formula	case	functional	remark	lowest principal static permittivity	middle principal static permittivity	highest principal static permittivity
Sc-doped rutile TiO₂ with 2 Sc replacing Ti and 1 O vacancy per 8 formula units	epitaxial (110) film at +2% biaxial strain, lowest in energy of the configurations tested, Imm2, referred to ideal rutile axes, a ≤ b, mechanically clamped monodomain at 0 K	r²SCAN+rVV10 with PBEsol's Born charges and ε∞	this method missed its lab check; functionals disagree on whether it's polar; for one orientation of the dopants; undoped rutile TiO2 comes out much too soft	22.7	56.2	288
Ca-alloyed RP Sr₃Ti₂O₇ (2 Sr → Ca per 2 f.u.)	lowest arrangement found, stress-free, space group Cc, the ideal Ruddlesden-Popper cell's axes a ≤ b, single domain at 0 K and fixed strain	DFT-PBEsol	the same calculation in r2SCAN+rVV10 missed its lab check; the cell is polar, so this may be a frozen ferroelectric's response	29.1	86.1	92.0
anatase-based superlattice with TiO₂ and ZrO₂ layers parallel to the (100) plane	1 and 1 cation planes in turn, stress-free, space group P21/m, the ideal anatase cell's axes, single domain at 0 K and fixed strain	r²SCAN+rVV10 with PBEsol's Born charges and ε∞	this method missed its lab check	12.9	28.0	38.5
Sr-doped rutile TiO₂ with 1 Sr replacing Ti and 1 O vacancy per 8 formula units	lowest-energy configuration found, relaxed at zero stress, space group Cm, ideal rutile axes a ≤ b, single domain, clamped, 0 K	r²SCAN+rVV10 with PBEsol's Born charges and ε∞	this method missed its lab check; a very soft mode makes the permittivity uncertain along one axis; undoped rutile TiO2 comes out much too soft	11.8	29.0	43.8
Ba₃Zr₂O₇ in the Ruddlesden-Popper structure	(001) film at +2% biaxial strain, space group Cmcm, the ideal Ruddlesden-Popper cell's axes a ≤ b, single domain at 0 K and fixed strain	DFT-PBEsol	not checked against measurements	22.8	70.1	180
perovskite SrTiO3 with 1 Al for Ti and 1 interstitial H in 8 formula units	lowest arrangement found, stress-free, space group P1, pseudocubic axes a ≤ b ≤ c, single domain at 0 K and fixed strain	r²SCAN+rVV10 with PBEsol's Born charges and ε∞	this method missed its lab check; a very soft mode makes the permittivity uncertain along one axis; functionals disagree over twofold along one direction; the cell is polar, so this may be a frozen ferroelectric's response; omits the quantum motion that keeps real SrTiO3 non-polar	116	125	520
rutile-type TiO₂ with 2 In on the Ti sublattice and 2 F on the O sublattice per 8-formula-unit cell	lowest arrangement found, stress-free, space group Amm2, the ideal rutile cell's axes a ≤ b, single domain at 0 K and fixed strain	r²SCAN+rVV10 with PBEsol's Born charges and ε∞	this method missed its lab check; undoped rutile TiO2 comes out much too soft	19.7	39.1	101
perovskite (SrTiO₃)_4 containing 1 substitutional Ba at Sr positions	(001) film at +2% biaxial strain, space group Pmm2, pseudocubic axes a ≤ b, single domain at 0 K and fixed strain	r²SCAN+rVV10 with PBEsol's Born charges and ε∞	this method missed its lab check; functionals give different space groups; for one orientation of the dopants; the cell is polar, so this may be a frozen ferroelectric's response; omits the quantum motion that keeps real SrTiO3 non-polar	34.6	69.8	99.7
SrTiO₃/CaZrO₃ superlattice (perovskite structure, (111) orientation)	3 and 1 cation planes in turn, stress-free, space group R3, pseudocubic axes a ≤ b ≤ c, single domain at 0 K and fixed strain	DFT (LDA)	the same calculation in r2SCAN+rVV10 missed its lab check; the cell is polar, so this may be a frozen ferroelectric's response; omits the quantum motion that keeps real SrTiO3 non-polar	61.5	62.6	63.8
perovskite cell of 8 SrHfO₃ units with co-substitution of 1 Hf by Mg and 2 Sr by La	lowest-energy configuration found, zero stress, space group P1, pseudocubic axes a ≤ b ≤ c, single-domain response at 0 K and constant strain	DFT (LDA)	the same calculation in r2SCAN+rVV10 missed its lab check	25.6	25.8	29.2
anatase TiO₂ co-doped with 1 B on Ti and 1 F on O sites per 8 formula units	most stable configuration found, cell and ions fully relaxed, P1 symmetry, ideal anatase axes (a ≤ b), single-domain response at fixed strain, T = 0 K	DFT-PBEsol	the same calculation in r2SCAN+rVV10 missed its lab check; the cell is polar, so this may be a frozen ferroelectric's response	25.4	39.7	52.3
KTaO₃ in its perovskite form	(001) film at +2% biaxial strain, space group Amm2, pseudocubic axes a ≤ b, single domain at 0 K and fixed strain	r²SCAN+rVV10 with PBEsol's Born charges and ε∞	this method missed its lab check; the cell is polar, so this may be a frozen ferroelectric's response; the soft mode is very sensitive to the pseudopotentials	33.1	47.2	49.9
Y-doped rutile TiO₂ with 2 Y replacing Ti and 1 O vacancy per 8 formula units	single-domain (101) thin film coherent with SnO₂, at 0 K and constant strain, energetically preferred among sampled configurations, P1 structure, axes of the rutile parent cell	r²SCAN+rVV10 with PBEsol's Born charges and ε∞	this method missed its lab check; undoped rutile TiO2 comes out much too soft	13.6	43.9	47.0
rutile TiO2 with 1 Al for Ti and 1 F for O in 8 formula units	lowest arrangement found, (101) film clamped to the lattice of MoO2, space group P1, the ideal rutile cell's axes, single domain at 0 K and fixed strain	DFT-PBEsol	the same calculation in r2SCAN+rVV10 missed its lab check; functionals disagree on how polar it is; for one orientation of the dopants; the cell is polar, so this may be a frozen ferroelectric's response; undoped rutile TiO2 comes out much too soft	38.1	113	196
rutile TiO2 with 3 Sc for Ti and 1 interstitial Sc in 12 formula units	lowest arrangement found, stress-free, space group P1, the ideal rutile cell's axes a ≤ b, single domain at 0 K and fixed strain	DFT-PBEsol	the same calculation in r2SCAN+rVV10 missed its lab check; the rutile cell can't hold a distortion that may lower it; undoped rutile TiO2 comes out much too soft	37.8	43.9	86.2
a (001) superlattice of rutile TiO2 and SnO2	5 and 1 cation planes in turn, stress-free, space group Cmcm, the ideal rutile cell's axes a ≤ b, single domain at 0 K and fixed strain	DFT (LDA)	the same calculation in r2SCAN+rVV10 missed its lab check; the rutile cell can't hold a distortion that may lower it; undoped rutile TiO2 comes out much too soft	181	218	277